Simulation summary

crystal, symmetry, functional, formation energy [eV per atom]
GeCO2Cl, "C2/m, #12", SevenNet-0 (machine-learned potential), -1.1